Calculated properties

We ran TPSS on SbNbO$_{4}$ in P2$_{1}$/c, #14 (remark: doubtful: it includes the strain energy of another functional's geometry) and found that its relative total energy (Cmmm phase taken as zero) is -164.0 meV per atom. We ran AM05 on RuNbO$_{4}$ in I$\bar{4}$m2, #119 (remark: doubtful: it includes the strain energy of another functional's geometry) and found that its relative total energy (Cmmm phase taken as zero) is 78.56 meV per atom. When VSi in Pnma, #62 is calculated with DFT-PBEsol (remark: doubtful: it includes the strain energy of another functional's geometry), the relative total energy (Cmmm phase taken as zero) is -78.91 meV per atom. We ran DFT-PBE on Nb$_{2}$O$_{5}$ in Pbam, #55 and found that its relative total energy (Cmmm phase taken as zero) is 17.85 meV per atom. When WAg in R$\bar{3}$m, #166 is calculated with SCAN (remark: doubtful: it includes the strain energy of another functional's geometry), the relative total energy (Cmmm phase taken as zero) is -46.55 meV per atom. When TiSi in F$\bar{4}$3m, #216 is calculated with DFT-PBEsol, the relative total energy (Cmmm phase taken as zero) is 1298 meV per atom. When ZrSi in Pm$\bar{3}$m, #221 is calculated with DFT (LDA) (remark: doubtful: it includes the strain energy of another functional's geometry), the relative total energy (Cmmm phase taken as zero) is 217.1 meV per atom. We ran LDA (VWN) on NbAg in Pm$\bar{3}$m, #221 (remark: doubtful: it includes the strain energy of another functional's geometry) and found that its relative total energy (Cmmm phase taken as zero) is 299.7 meV per atom.